Computed values

amorphous Si3N4 film surface with NH2 and NH site densities of 4.3 and 4.3 nm⁻², respectively, MoO2Cl2 adsorbed on a full inhibitor layer of 2,2,6,6-tetramethyl-3,5-heptanedione (enol) (bound by Hthd + NH2* → C11H19O2* + NH3; 1.7 per nm²), in-plane cell area 1.16 nm²; r2SCAN+rVV10 (remark: not checked against measurements; one patch of a glass that a learned potential made; the slab has a lower form); adsorption energy for molecular (undissociated) adsorption, negative if favorable: -0.40 eV
dissociative (e,2e) reaction of gas-phase Cl2O leading to neutral ClO and the Cl⁺ ion; B2GP-PLYP-D3(BJ)//ωB97X-D3(BJ) (remark: not checked against measurements); thermochemical reaction threshold ΔE(0 K): 14.25 eV
amorphous InGaZnO4, O atom (bonded to 3 In; 3.16 Å from the defect) at an O vacancy (charge +2; the missing O was bonded to 3 In and 1 Ga; nearest metals Ga at 2.2 Å, In at 2.2 Å, In at 2.3 Å, In at 2.6 Å and Ga at 3.4 Å); LAK on r2SCAN geometries (remark: such values missed their lab check; a learned potential made the glass); ¹⁷O NMR quadrupolar coupling parameter C_Q: 3.79 MHz
tetragonal (P4mm) BaTiO3(001) sandwiched between RuO2-terminated SrRuO3(001) electrodes under short-circuit conditions, 17 cation planes thick, ending in BaO, cubic perovskite SrRuO3 strained to fit the film, abrupt single-domain model, with La in place of all the outermost cations at its top interface, polarized away from the top interface, planes counted from the interface that the polarization points away from; r2SCAN+rVV10 (remark: not checked against measurements); cation ⟨q_Bader⟩ in cation layer 7: 1.56 e; cation ⟨q_Bader⟩ in cation layer 8: 2.29 e; cation ⟨q_Bader⟩ in cation layer 9: 1.56 e; cation ⟨q_Bader⟩ in cation layer 10: 2.29 e; cation ⟨q_Bader⟩ in cation layer 11: 1.56 e; cation ⟨q_Bader⟩ in cation layer 12: 2.29 e
cubic Cu in Fm-3m, no. 225, Si_Cu at the unstable stacking fault along the 1/2[1-10] slip path on (110); PBEsol on r2SCAN geometries (remark: not checked against measurements); E_seg at the site nearest the fault plane, negative for binding: -0.239 eV
OSG (SiCOH) with one methyl group per Si atom (modeled as Si22C22O33H66), one HCl molecule, closest guest–host pair H···H at 2.29 Å, in one cell's bottleneck centred 1.46 Å from the nearest atom of the glass without the guest; r2SCAN on r2SCAN+rVV10 geometries (remark: not checked against measurements; the glass is a bond-switching model; the top is approximate, as no saddle converged); energy barrier for permeation from the gas phase to the highest saddle point on the most favourable path through the glass: 0.26 eV; diffusion activation energy E_D (maximum along the most favourable pathway through the glass, measured from the most stable site): 0.47 eV
bixbyite In2O3 in Ia-3, S on O's site, charge +1, spin 1/2, about C1 symmetry, nucleus: O with 4 In at 2.13 to 2.26 Å, 3.12 Å from the atom with the most spin; hybrid DFT (HSE06) (remark: this charge is never the stable one); ¹⁷O isotropic hyperfine coupling constant: -14.7 MHz; ¹⁷O axial hyperfine parameter b with A∥ = a + 2b: -7.70 MHz; C_Q(¹⁷O): -2.07 MHz; η_Q: 0.56; site spin magnetisation (Voronoi-cell integration): 0.045 electrons; local s-channel spin population (PAW-sphere projection): 0.002 electrons
Se vacancy near the interface of amorphous HfO2 on monolayer WSe2, z = 1.6 Å into the ML WSe2 from interface 1, site with 3 W nearest neighbours; HSE06+D3(BJ) (remark: one site in one model; shallow levels aren't counted); most stable charge state for E_F at the valence band maximum of monolayer WSe2: 0.00 e; charge state with the lowest formation energy for E_F at the CBM of ML WSe2: -2 e
silicon (space group Fd-3m) substitutionally doped with aluminum to 9.2×10²⁰ atoms/cm³ (1.85 atomic percent), periodic dopants in the neutral charge state, lattice vectors of the r2SCAN-relaxed undoped host, spin-orbit effects omitted; DFT (r2SCAN) (remark: not checked against measurements); zone-folding-corrected Fermi velocity ratio v_F(doped)/v_F(undoped band): 0.96; spectral weight of the band crossing E_F after unfolding: 85 %; site-projected band weight on Al (Fermi surface): 5.4 %; projection of the pristine host band onto the atom the dopant replaces, at the Fermi surface: 1.9 %
interfacial O vacancy in the SiO2/Si(001) model 3, 2-coordinated site (all Si) in amorphous SiO2, 2.7 Å away from interface 1; hybrid DFT (HSE06) (remark: one site in one model; this method missed its lab check); isotropic 29Si hyperfine parameter at the most spin-polarized atom in charge state +1: -754.9 MHz
Mo self-diffusion along the coincidence interface of Mo(110) with N-terminated wurtzite AlN(000-1), coincidence-site match of 6:5 surface cells, θ = 19.5°, AlN strain 1.4%, -0.6%; DFT (r2SCAN) (remark: this method missed its lab check; an idealized interface); Arrhenius activation energy for diffusion along [-111], including any point-defect formation term: 2.00 eV; Arrhenius activation energy for diffusion along [1-12], including any point-defect formation term: 2.00 eV; minimum activation energy over directions, referenced to bulk diffusion: -2.42 eV
the first transition state in the aqueous cleavage of the Al-N bond of [Al(OH)3-NH2]⁻ (a cluster model of AlN in an alkali) by HCl, 3 further explicit waters, etchant at 1 mol/L, its parts already together, a path on which the metal first binds the new group; at this point: Al-Cl forms; ωB97M-V/SMD//B3LYP-D4; Wiberg index of the scissile Al–N bond to the leaving group: 0.40; q_IAO(central Al): 1.49 e; net atomic charge of the leaving N from IAO population analysis: -0.82 e; WBI(Al–Cl, forming): 0.14
Mg single atom + V_S(top) + V_S(bottom), nearest pair, in free-standing 1T-ZrS2 monolayer, as adsorbed; r2SCAN+rVV10 (remark: the spin state depends on the k-mesh); site-projected moment of Mg (Hirshfeld scheme): 0.00 μ_B; total magnetization: 0 μ_B
SiF3CH3 adsorbed on Si-terminated tetragonal MoSi2(112); optB88-vdW//rev-vdW-DF2 (remark: the same calculation in rev-vdW-DF2 missed its lab check on binding energies); harmonic Gibbs free energy of adsorption at 10 Pa and 200 °C: 0.76 eV; harmonic Gibbs free energy of adsorption at 10 Pa and 300 °C: 0.98 eV; harmonic Gibbs free energy of adsorption at 10 Pa and 400 °C: 1.20 eV
bare Mo(110), surface Mo atom (bonded to H and 10 Mo; level with the adsorbate-free surface's top heavy atom; one of 3 alike) beside reacted HBr (split into Br (on Mo) and H (on Mo)), coverage 0.89 per nm²; r2SCAN on r2SCAN+rVV10 geometries (remark: other products may be lower); ground-state q_Bader(Mo): 0.08 e; Bader charge on core-ionised Mo, counting the hole's positive charge: -0.35 e
Ti(C2H4)Cl3 adsorbed on Al-terminated Al3Ti(110); rev-vdW-DF2; minimum adsorbate–surface Ti–Al distance: 2.73 Å; minimum Ti(ads)-Ti(surf) bond distance: 2.75 Å; minimum adsorbate–surface C–Al distance: 2.05 Å; minimum adsorbate–surface Cl–Al distance: 2.34 Å; adsorbate Ti–C bond length: 2.37 Å; r(C–C) within the adsorbate: 1.53 Å
organosilicate glass (SiCOH) with two methyl groups to three Si (modelled as Si27C18O45H54), reaction Si-CH3 + H2 → Si-H + CH4 of one molecule with one Si-CH3 bond, at one 1.84 Å bond picked for a low transition state, with the attacked Si bonded to 3 O and 1 C, and the leaving C to 3 H and 1 Si at angles of 110°, 111° and 112° to the bond; PBE0-D3(BJ) on r2SCAN+rVV10 geometries (remark: the same calculation in r2SCAN+rVV10 missed its lab check on reaction energies; the glass is a bond-switching model); reaction energy (relative to the gas-phase molecule and pristine glass, by-product in the gas phase, negative if exothermic): 0.01 eV
fourth transition state in the aqueous cleavage of the Si-N bond of Si(NH2)2F-N(SiH3)2 (a cluster model of silicon nitride) by water (helped by H3PO4), 3 further explicit waters, etchant at 1 mol/L, associative path; at this point: Si-O forms; B3LYP-D4/C-PCM; Si–N(leaving group) distance: 1.741 Å; abs(ν_imag): 58 cm⁻¹; Si-O distance (forming bond): 2.835 Å; angle between the forming bond and the leaving-group bond: 172 deg
gas-phase dissociation GeH(OMe)⁻ → Ge(OMe)⁻ + H; ωB97M-V//ωB97X-D3(BJ) (remark: not checked against measurements); E_diss at 0 K: 2.86 eV
SiF4 on the 2×1 reconstructed Ge(100) surface terminated by one H per dimer atom, adsorbed without dissociation, 0.78/nm²; HSE06-D3//r2SCAN+rVV10 (remark: not checked against measurements); E_ads (negative for stable adsorption): -0.29 eV
pristine Ru(0001), reacted InMe3 (split into CH3In (on Ru) and 2 × CH3 (on Ru)), coverage 0.99 × 10¹⁴ cm⁻²; r2SCAN on r2SCAN+rVV10 geometries (remark: other products may be lower); work function with the adsorbate present: 4.09 eV
unpassivated Cu2O(111) surface, ligand transfer O* + SOCl2 → O-SOCl* + Cl*, which hands Cl to a top Cu atom (originally bonded to 1 O), 1.24 nm² slab cell; r2SCAN+rVV10 (remark: the saddle covers only a later part of the step; the saddle may be that of another motion); Bader atomic charge of the reacting copper atom in the transition-state structure: 0.52 e; Bader atomic charge of the reacting oxygen atom in the transition-state structure: -1.00 e; Bader atomic charge of the reacting sulfur atom in the transition-state structure: 1.57 e; Bader atomic charge of the reacting chlorine atom in the transition-state structure: -0.60 e
amorphous In-Ga-Zn oxide (In:Ga:Zn = 4:1:1), In atom (bonded to 6 O; 3.99 Å from the defect) at an O vacancy holding two H (charge 0; as two H on metals; the missing O was bonded to 3 In and 1 Zn; nearest metals In at 2.1 Å, In at 2.1 Å, In at 2.1 Å, In at 3.3 Å and In at 3.8 Å); DFT (r2SCAN) (remark: such values missed their lab check, which had only other elements; a learned potential made the glass; includes a lasting rearrangement of the glass); C_Q(¹¹⁵In): -186 MHz; asymmetry parameter η of the electric field gradient tensor: 0.74
reaction Al(N(CH3)2)2(EtCp)* → Al(N(CH3)2)2* + (EtCp)* on Al/Ir-terminated IrAl(110); harmonic transition-state theory on optB88-vdW//rev-vdW-DF2 (remark: the same calculation in rev-vdW-DF2 missed its lab check on barriers); log₁₀ of the forward rate constant k_f (s⁻¹) at 200 °C: 7.5; log₁₀ of the forward rate constant k_f (s⁻¹) at 300 °C: 8.6; log₁₀ of the forward rate constant k_f (s⁻¹) at 400 °C: 9.4; log10(k_rev/s⁻¹) at 300 °C, per site at unit coverages: 1.5; log10 of the reactive sticking probability at 300 °C: 0.0